According to PBE, a neutral Cd vacancy in CdO [Fm-3m] (32-atom cell, Cd-rich) (remark: doubtful) has a defect formation enthalpy ΔHf of 3.61 eV.
According to PBEsol, the (100) face of TaAs₂ [No. 12] (4.1 Å slab) has an electron work function of 5.14 eV.
At the MACE-MPA-0 (machine-learned potential) level, the point defect V(Si)⁰ (next to 9 Si, 3 Ti and 2 Zr) in ordered Zr₀.₅Ti₀.₅Si₂ [No. 22] (36-atom supercell, elemental reference states) (remark: doubtful) shows a defect formation enthalpy ΔHf of 1.59 eV.
At the PBEsol level, the (112̄0) face of LiInO₂ [No. 166] (7.9 Å slab) shows an ionization potential (IP) of 5.37 eV.
According to revPBE, a two-dimensional (2D) nanosheet of Hf₂ZrS₄Te₂ [No. 12] (2L) has an ionization potential (IP) of 5.43 eV.
At the PW91 level, rocksalt NaH shows a GH of 19.35 GPa, a Hill-averaged Young's modulus of 45.43 GPa, a C11 of 43.72 GPa, a C12 of 12.94 GPa, a C44 of 22.56 GPa and a Hill-averaged Poisson ratio of 0.174.
At the PBE level, the point defect Fᵢ⁰ in Cu₂AlGaS₄ [No. 164] (32-site supercell) shows a maximum host-atom displacement of 0.181 Å.
At the vdW-DF-C09 level, the point defect N(C) (site 2 of 3) in Ta₃NbC₃ [No. 160] (1 out of 12) (remark: doubtful: it includes the strain energy of another functional's geometry) shows a ΔE_sub of -1.53 eV.
According to r²SCAN, the (101̄0) face of PdCo₂Si₆ [No. 164] (9.8 Å slab) has a mean nearest-neighbour distance of 2.281 Å, a film thickness (nucleus to nucleus) of 8.761 Å and a minimum atomic pair distance r_min of 2.209 Å.
According to PBEsol, MgCd₂Zn₃O₆ [No. 157] has a ρ of 5.713 g/cc, a mean nearest-neighbour distance of 1.993 Å, a unit-cell parameter a of 5.798 Å, a c of 5.405 Å, a mean separation ⟨d⟩ between cadmium and its 4 closest neighbors of 2.165 Å and a mean separation ⟨d⟩ between magnesium and its 4 closest neighbors of 1.947 Å.
At the PBE level, ZrSnGeSiO₈ [No. 2] shows a direction-averaged hole mass mh (harmonic mean) of 1.811 mₑ.
At the MS2 level, ordered Hf₀.₅Ti₀.₅Si [No. 31] shows a N(E) within ~0.4 eV of EF of 0.316 states/eV per atom.